[DFT-HSE06] AlN, complex formed by Be incorporated on the Al sublattice and Mg incorporated on the Al sublattice (Be_Al–Mg_Al), charge -1, spin 1/2, about Cs symmetry, nucleus: Mg with 4 N at 1.98 to 2.20 Å, part of the defect, 2.2 Å from the atom with the most spin: quadrupole coupling eQVzz/h of ²⁵Mg = 19.3 MHz, field-gradient asymmetry η = 0.20, net spin on the atom (in its Voronoi cell) = 0.034 electrons, net s spin on the atom (in its PAW sphere) = -0.001 electrons, net p spin on the atom (in its PAW sphere) = 0.009 electrons, net d spin on the atom (in its PAW sphere) = 0.005 electrons
[PBEsol on HSE06 geometries] MgO, complex formed by F incorporated on the O sublattice and N incorporated on the O sublattice (F_O–N_O), charge +1, spin 1/2, about C2 symmetry, nucleus: Mg with 4 O at 2.02 to 2.10 Å, 1 N at 2.10 Å and 1 F at 2.25 Å, 2.1 Å from the atom with the most spin, mean of 2 alike (remark: the sign means little, as η is near 1): quadrupole coupling eQVzz/h of ²⁵Mg = 8.21 MHz
[r2SCAN on HSE06 geometries] 4H-SiC (P63mc), Mg on Si's site next to Ti on Si's site, 4H polytype, charge 0, spin 1, on the quasi-cubic site of Si and the quasi-cubic site of Si, about C1 symmetry, nucleus: Mg with 4 C at 2.04 to 2.14 Å, part of the defect, 2.14 Å from the atom with the most spin (remark: the ground state is unsure): quadrupole coupling eQVzz/h of ²⁵Mg = -12.4 MHz, net spin on the atom (in its Voronoi cell) = 0.094 electrons
[PBEsol on HSE06 geometries] C (Fd-3m), complex formed by Mg on a lattice site and O on a lattice site (Mg_C–O_C), charge +2, spin 1, about C3v symmetry, nucleus: Mg with 1 O at 1.77 Å and 11 C at 1.87 to 2.57 Å, part of the defect, 1.87 Å from the atom with the most spin: quadrupole coupling eQVzz/h of ²⁵Mg = -2.81 MHz, net spin on the atom (in its Voronoi cell) = 0.122 electrons
[DFT-HSE06] h-BN (P6_3/mmc), complex formed by C incorporated on the B sublattice and Mg incorporated on the B sublattice (C_B–Mg_B), at the measured lattice, charge +1, spin 1/2, about C1 symmetry, nucleus: Mg with 4 N at 1.94 to 2.14 Å, part of the defect, 1.97 Å from the atom with the most spin: quadrupole coupling eQVzz/h of ²⁵Mg = -8.82 MHz, field-gradient asymmetry η = 0.77, net spin on the atom (in its Voronoi cell) = 0.001 electrons, net s spin on the atom (in its PAW sphere) = -0.004 electrons, net d spin on the atom (in its PAW sphere) = 0.004 electrons
[r2SCAN on HSE06 geometries] monoclinic HfO2, complex formed by Mg incorporated on the Hf sublattice and a Cu interstitial (Mg_Hf–Cu_i), charge +2, spin 1/2, about C1 symmetry, nucleus: Mg with 7 O at 2.02 to 2.44 Å and 1 Cu at 2.49 Å, part of the defect, 2.15 Å from the atom with the most spin: quadrupole coupling eQVzz/h of ²⁵Mg = 5.68 MHz, net spin on the atom (in its Voronoi cell) = -0.003 electrons